Calculated properties

## AlGaSe$_{3}$, germanium atom occupying a gallium lattice site in a sheet, 1/6 substitution
BEEF-vdW results
remark: doubtful
electron affinity: 5.12 eV

## ordered HgS$_{0.6}$Se$_{0.4}$ (No. 5), (100) face, film thickness 4.7 Å
GGA-PBEsol results
electron affinity: 3.70 eV

## Al$_{2}$SrTe$_{4}$ (No. 125), (101) face, film thickness 7.7 Å
GGA-PBEsol results
electron affinity: 3.74 eV

## In2GeS (I-42d), (110) surface, 6.3 Å film
WC results
electron affinity: 4.19 eV

## MoYN$_{3}$ (No. 15), (001) face, film thickness 5.8 Å
N12 results
electron affinity: 3.51 eV

## PbCdOCl2 (P21/c), (010) surface, 12.0 Å film
GGA-PBEsol results
electron affinity: 3.60 eV

## Cu$_{2}$GeO$_{3}$ (No. 9), (010) face, film thickness 10.6 Å
vdW-DF2 results
electron affinity: 5.66 eV

## ScYCSe (No. 160), (11-20) face, film thickness 3.6 Å
DFT-LDA results
electron affinity: 2.35 eV